First-principles data

| Compound | Case | Theory | Remark | Intrinsic coercive field from max. dE/dP along the path, forward switching [MV/cm] | Intrinsic coercive field from the maximum slope of the switching path, backward [MV/cm] |
|---|---|---|---|---|---|
| wurtzite Al0.67Sc0.33N with germanium substituted on 12.5% of cation sites and a compensating cation-vacancy concentration of 4.17% of cation sites | no applied stress, one quasirandom Al24Sc16Ge6N48 supercell, single-domain homogeneous reversal by way of the h-BN-type structure | GGA-PBEsol | the same calculation in r2SCAN+rVV10 missed its lab check; real films switch at far lower fields | 11.5 | 11.6 |